Computed values

crystal	symmetry	system	theory	remark	result
hexagonal ZrNi₂Ge	P6₃/mmc, #194	ε_biax = +0.8% in the (0001) plane	MS-PBEl	-	density of states within about 0.2 eV of the Fermi level 0.672 states/eV per atom
tetragonal TaRu₃	I4/mmm, #139	-	TPSS	-	density of states within about 0.2 eV of the Fermi level 1.036 states/eV per atom; mean Fermi velocity 4.370 10⁵ m/s
trigonal Mg₂VO₃	P3̄m1, #164	-	MN15-L	doubtful: a missing or small moment may come from starting with too little spin, or none	density of states within about 0.2 eV of the Fermi level 0.267 states/eV per atom
Ce2Pt4ZnAl3	P-4m2	on the lattice of Ce2Pt4ZnSn3	PBEsol+SOC	-	density of states within about 0.2 eV of the Fermi level 2.130 states/eV per atom; largest spin moment on one atom 0.743 μB; largest orbital moment on one atom, in size 0.763 μB
VCrGaC	P-3m1	-	HSE06 hybrid DFT	-	density of states within about 0.2 eV of the Fermi level 0.271 states/eV per atom
PbMoF6	R-3m	-	MS-B86bl	-	density of states within about 0.2 eV of the Fermi level 0.764 states/eV per atom; spin polarisation near the Fermi level 100 %; largest spin moment on one atom 1.736 μB
orthorhombic Cu₆In₂SnSb	Pmm2, #25	with the lattice vectors of Ni₆In₂SnSb	r2SCAN meta-GGA	-	density of states within about 0.2 eV of the Fermi level 0.269 states/eV per atom
tetragonal AgAu₂InSb₂	P4̄m2, #115	-	DFT-LDA	-	density of states within about 0.2 eV of the Fermi level 0.342 states/eV per atom
tetragonal MgPd₅Cu₂	I4/mmm, #139	-	HISS	-	density of states within about 0.2 eV of the Fermi level 0.358 states/eV per atom
HfZrSTeSe2	Pm	-0.75% biaxial strain in the (100) plane	rev-vdW-DF2	-	density of states within about 0.2 eV of the Fermi level 0.161 states/eV per atom; energy relative to the unstrained cell 1.177 meV/atom; mean in-plane stress, positive in tension -0.864 GPa
tetragonal Ru₂N	I4₁/amd, #141	-	DFT-LDA	-	density of states within about 0.2 eV of the Fermi level 1.186 states/eV per atom
Ag3Cu3Sn2	Pmmm	-	TM	-	density of states within about 0.2 eV of the Fermi level 0.273 states/eV per atom